MACE-MPA-0 (machine-learned potential) gives CoMgMnPt (F-43m) an enthalpy of formation of -0.28 eV per atom.